| Formula | Symmetry | Case | Theory | Distance between Au and its 3 nearest Si neighbours [angstrom] | Distance between Au and its 3 nearest Ge neighbours [angstrom] |
|---|---|---|---|---|---|
| zinc blende GeSi | No. 216 | point defect Au_i, modeled as ordered, charge state q = +1 | r2SCAN | 2.45 | 2.54 |